First-principles data

When rhombohedral AgBiO2 (R-3m) is calculated with DFT-r2SCAN, the G is 19 GPa and the elastic modulus is 52 GPa.